Computed values

formula & system & theory & remark & Ta–Si stretching force constant for the 4 nearest Si neighbors [eV/Å²] \\
\hline
diamond cubic elemental silicon & Ta_Si center, uncharged, spin magnetic moment 1 μ_B & DFT-r2SCAN & rough, as its electronic state depends on the k-points; sensitive to a small gap between the defect's levels & 9.9 \\